When C9H9Cl3 (P-1) is calculated with r2SCAN+rVV10 shifted to the HSE06 gap, the direct optical absorption onset E<sub>onset</sub> at 1 μm⁻¹ is 4.99 eV, the calculated absorption onset relative to the band gap is 0.05 eV, the direct optical absorption onset E<sub>onset</sub> at 10 μm⁻¹ is 5.02 eV, the α at 589 nm (direct transitions only) is 0.00 per μm and the ideal solar cell efficiency η (thickness L = 0.5 μm, direct absorption) is 0.0 %.

When triclinic ZnSnGe<sub>2</sub>Cl<sub>8</sub> (No. 2) is calculated with r2SCAN+rVV10, the effective hole mass 19° away from the [11−1] direction is 1.9 mₑ, the effective hole mass 16° away from the [1−1−1] direction is 2.5 mₑ and the effective hole mass 19° away from the [101] direction is 5.3 mₑ.

We ran r2SCAN shifted to the HSE06 gap on orthorhombic RbSc<sub>3</sub>F<sub>10</sub> (No. 51) and found that its direct optical absorption onset E<sub>onset</sub> at 1 μm⁻¹ is 8.72 eV, its calculated absorption onset relative to the band gap is 0.49 eV, its direct optical absorption onset E<sub>onset</sub> at 10 μm⁻¹ is 9.20 eV, its α at 589 nm (direct transitions only) is 0.00 per μm and its ideal solar cell efficiency η (thickness L = 0.5 μm, direct absorption) is 0.0 %.

When trigonal AlV<sub>2</sub>F<sub>9</sub> (No. 164) is calculated with r2SCAN+U, the stiffness coefficient c<sub>11</sub> is 195 GPa, the stiffness coefficient c<sub>12</sub> is 65.5 GPa, the stiffness coefficient c<sub>13</sub> is 99.8 GPa, the stiffness coefficient c<sub>33</sub> is 163 GPa, the stiffness coefficient c<sub>44</sub> is 97.5 GPa and the stiffness coefficient c<sub>14</sub> is -46.8 GPa.

We ran DFT (r2SCAN) on tetragonal GaZrSe (No. 129) and found that its average volume per atom is 19.4 Å3/atom.

We ran r2SCAN+rVV10 on monoclinic CrSnSe<sub>3</sub> (No. 11) and found that its unsigned on-site spin magnetic moment (Cr, w/ SOC) is 2.98 μ_B.

When tetragonal Cr<sub>5</sub>B<sub>3</sub> (No. 140) is calculated with DFT (r2SCAN), the DOS at E<sub>F</sub> is 0.70 per eV per atom.

When Al2Cu2NbTa (Amm2) is calculated with DFT (r2SCAN), the average volume per atom is 14.4 Å3/atom.

When tetragonal Co<sub>4</sub>Zn<sub>3</sub> (No. 139) is calculated with DFT (r2SCAN), the formation energy per atom is 0.01 eV atom⁻¹.

When monoclinic CaY<sub>15</sub>O<sub>24</sub> (No. 5) is calculated with DFT (r2SCAN), the hydrostatic bulk modulus is 143 GPa.

We ran DFT (r2SCAN) on monoclinic Mg<sub>2</sub>ZnO<sub>3</sub> (No. 9) and found that its effective hole mass along the ab-plane normal is 1.4 mₑ, its hole effective mass along the a axis is 6.3 mₑ and its m<sub>h</sub>* (∥ b) is 28 mₑ.

When orthorhombic BaLaCuS<sub>3</sub> (No. 62) is calculated with r2SCAN+rVV10, the average atomic basin volume of barium from Bader analysis is 27.3 Å3, the average atomic basin volume of lanthanum from Bader analysis is 20.7 Å3, the average atomic basin volume of copper from Bader analysis is 13.5 Å3 and the average atomic basin volume of sulfur from Bader analysis is 31.4 Å3.